Computed values

KAuC2N2 (R-3); PBE0@PBE; computed Eg (direct) 4.594 eV
monoclinic disodium hydrogen phosphate (P2₁), +1% uniaxial deformation along [010]; GGA-PBEsol; computed Eg (direct) 4.949 eV
SrCaPI (Pmm2), at 3 GPa; GW (G0W0@PBEsol); computed Eg (direct) 2.150 eV
KLiTaNbSe6 (R3); GGA-PBEsol; computed Eg (direct) 0.547 eV
cubic yttrium hafnate (Fd3̄m), at the lattice parameters of Y₂Ru₂O₇; HSE; computed Eg (direct) 4.315 eV
TeSe2 (P43212), +2% biaxial strain in the (110) plane; HSE03 (remark: doubtful: the step to a band edge, which was taken from another method's bands, may not hold here); computed Eg (direct) 1.421 eV
cubic cuprous oxide (Pn3̄m), +3% uniaxial deformation along [111]; PBE+D3; computed Eg (direct) 0.372 eV [experimental value: unstrained Cu2O (Pn-3m): band gap 2.17 eV (300 K, direct)]
trigonal Na₃Cl₂I (P3̄m1), +2.4% equibiaxial strain in (0001), other strain components zero; HSE06@PBE; computed Eg (direct) 3.879 eV
K2HgF2Cl2 (I4/mmm); PBE0@PBE; computed Eg (direct) 5.707 eV
hexagonal ordered BiGa₀.₅Al₀.₅O₃ (P6̄m2); GGA-PBEsol; computed Eg (direct) 1.598 eV
monoclinic ordered Sn₀.₂₅Ge₀.₇₅Te (C2/m); HSE06@PBE; computed Eg (direct) 0.343 eV
trigonal silicon carbide (P3m1), +1.5% equibiaxial strain in (0001); PBE0@PBE; computed Eg (direct) 4.537 eV [experimental value: unstrained SiC (3C, F-43m): smallest direct gap 6.0 eV (298 K)]
GeSi3O8 (Cmmm), -1.6% biaxial strain in the (001) plane; GGA-PBE; computed Eg (direct) 4.110 eV
GeSnO2 (P4/nmm); rev-vdW-DF2; computed Eg (direct) 0.873 eV
CdHgZnS3 (P3m1), +1% biaxial strain in the (0001) plane; PBE0@PBE; computed Eg (direct) 2.072 eV
T2-MgAl₂C₂, -2.4% equibiaxial strain in (112̄0), other strain components zero; HSE; computed Eg (direct) 3.813 eV